Task: estimate the r2SCAN result for vacancy-mediated zinc diffusion in AlRh (space group Pm-3m) (replacing aluminum, with an aluminum-site vacancy as its partner) (remark: not checked against measurements).
Answer: impurity–vacancy binding energy (positive if attractive) -0.08 eV